First-principles data

When an O atom (bonded to 2 In, 1 Ga and 1 Zn at 1.86 to 2.22 Å) in low-density amorphous InGaZnO4 (5.53 g/cm³) (defect-free, quenched sample 3) is calculated with DFT-r2SCAN (remark: such values missed their lab check; a learned potential made the glass), the ¹⁷O quadrupolar coupling constant C_Q is -3.35 MHz and the electric field gradient asymmetry parameter is 0.89.
When an O atom (bonded to 1 In, 1 Ga and 2 Zn; 3.90 Å from the defect) at an O vacancy holding two H (charge +2; as one H on metal and a hydroxyl; the missing O was bonded to 1 In and 2 Ga; nearest metals Ga at 2.0 Å, In at 2.0 Å, Ga at 2.5 Å, Zn at 3.5 Å and Ga at 3.5 Å) in amorphous In-Ga-Zn oxide (In:Ga:Zn = 2:3:1) is calculated with DFT-r2SCAN (remark: such values missed their lab check; a learned potential made the glass), the ¹⁷O quadrupolar coupling constant C_Q is 2.74 MHz and the electric field gradient asymmetry parameter is 0.81.